GGA-PBEsol predicts that monoclinic MnFe₃Sn₂F₁₂ [C2] has a mean distance from Mn to its 6 nearest neighbours of 2.112 Å and a mean distance from Fe to its 6 nearest neighbours of 2.067 Å. r²SCAN predicts that monoclinic Ca₂MnTaO₆ [P2₁/m] has a mean distance from Mn to its 6 nearest neighbours of 2.053 Å. GGA-PBEsol predicts that MnCo2Bi3S6 [C2/m] has a mean distance from Mn to its 6 nearest neighbours of 2.293 Å and a mean distance from Co to its 6 nearest neighbours of 2.244 Å. r²SCAN predicts that triclinic Mg₃MnSn₂Br₁₈ [P1̄] has a mean distance from Mn to its 6 nearest neighbours of 2.482 Å. GGA-PBEsol gives monoclinic Mn₃FeAl₂B₄ [Cm] a mean distance from Mn to its 6 nearest neighbours of 2.131 Å and a mean distance from Fe to its 6 nearest neighbours of 2.130 Å.